shorted MFM stack of HfN(110)/o-Hf0.5Zr0.5O2(001) (Pca21)/HfN(110), thickness 8 cation planes, ordered alloy, rock-salt HfN strained to the film's in-plane lattice, abrupt single-domain, P relative to the cubic fluorite reference, cation planes counted from the interface P points away from | r²SCAN+rVV10 (remark: not checked against measurements; the electrode is strained by up to 5.1%) | layer-averaged cation Bader charge (cation layer 7) 2.61 e | layer-averaged cation Bader charge (cation layer 8) 2.26 e
a shorted capacitor of polar (Pca21) Hf0.5Zr0.5O2 (001) between Pd(110) electrodes, 8 cation planes thick, ordered alloy, fcc Pd strained to fit the film, abrupt single-domain model, polarization counted from cubic fluorite, planes counted from the interface that the polarization points away from | r²SCAN+rVV10 (remark: not checked against measurements; an electrode reconstructed) | layer-averaged cation Bader charge (cation layer 7) 2.67 e | layer-averaged cation Bader charge (cation layer 8) 2.49 e
shorted MIM capacitor with a wurtzite Al0.67Sc0.33N(0001) dielectric and Mo(110) electrodes, 8 cation planes thick, ordered alloy with zigzag chains of the rarer cation, bcc Mo strained to fit the film, single domain, with Ti in place of the metal of the electrode's first plane at its top interface, polarized toward the top interface, planes counted from the interface that the polarization points away from | r²SCAN+rVV10 (remark: not checked against measurements; an interface reacted) | layer-averaged cation Bader charge (cation layer 7) 2.10 e | layer-averaged cation Bader charge (cation layer 8) 1.38 e
ferroelectric Pca2_1 Hf0.5Zr0.5O2(001) film sandwiched between Ta-terminated TaN(111) electrodes under short-circuit conditions, 8 cation planes thick, ordered alloy, rock-salt TaN strained to fit the film, abrupt single-domain model, polarization counted from cubic fluorite, with 1/2 O removed and 1/2 F added for each outermost cation at its top interface, polarized away from the top interface, planes counted from the interface that the polarization points away from | r²SCAN+rVV10 (remark: not checked against measurements) | layer-averaged cation Bader charge (cation layer 7) 2.66 e | layer-averaged cation Bader charge (cation layer 8) 2.15 e
ferroelectric Pca2_1 Hf0.5Zr0.5O2(001) film sandwiched between Ti-terminated TiN(111) electrodes under short-circuit conditions, 8 cation planes thick, ordered alloy, rock-salt TiN strained to fit the film, abrupt single-domain model, polarization counted from cubic fluorite, polarized from bottom to top, with one added H atom between cation planes 5 and 6 from the bottom, one per 79 Å², neutral cell, planes counted from the interface that the polarization points away from | r²SCAN+rVV10 (remark: not checked against measurements; the film became distorted at an interface) | layer-averaged cation Bader charge (cation layer 7) 2.55 e | layer-averaged cation Bader charge (cation layer 8) 2.00 e
a shorted capacitor of wurtzite AlN (0001) between RuAl(110) electrodes, 8 cation planes thick, CsCl-type RuAl strained to fit the film, abrupt single-domain model, polarized from bottom to top, with one N vacancy in the outermost layer at the bottom interface, one per 83 Å², neutral cell, planes counted from the interface that the polarization points away from | r²SCAN+rVV10 (remark: not checked against measurements; the electrode is strained by up to 6.2%; an electrode reconstructed) | layer-averaged cation Bader charge (cation layer 7) 2.39 e | layer-averaged cation Bader charge (cation layer 8) 2.20 e
metal-ferroelectric-metal stack of (001)-oriented P4mm PbZr0.5Ti0.5O3 and Rh(001) electrodes at zero bias, 17 cation planes thick, ending in (Zr,Ti)O2, ordered alloy, fcc Rh strained to fit the film, abrupt single-domain model, planes counted from the interface that the polarization points away from | r²SCAN+rVV10 (remark: not checked against measurements; the electrode is strained by up to 6.0%) | layer-averaged cation Bader charge (cation layer 7) 2.46 e | layer-averaged cation Bader charge (cation layer 8) 1.40 e | layer-averaged cation Bader charge (cation layer 9) 2.46 e | layer-averaged cation Bader charge (cation layer 10) 1.40 e | layer-averaged cation Bader charge (cation layer 11) 2.46 e | layer-averaged cation Bader charge (cation layer 12) 1.40 e
metal-ferroelectric-metal stack of (001)-oriented P4mm PbZr0.5Ti0.5O3 and Cr(001) electrodes at zero bias, 17 cation planes thick, ending in PbO, ordered alloy, bcc Cr strained to fit the film, abrupt single-domain model, planes counted from the interface that the polarization points away from | r²SCAN+rVV10 (remark: not checked against measurements) | layer-averaged cation Bader charge (cation layer 7) 1.40 e | layer-averaged cation Bader charge (cation layer 8) 2.45 e | layer-averaged cation Bader charge (cation layer 9) 1.40 e | layer-averaged cation Bader charge (cation layer 10) 2.45 e | layer-averaged cation Bader charge (cation layer 11) 1.40 e | layer-averaged cation Bader charge (cation layer 12) 2.45 e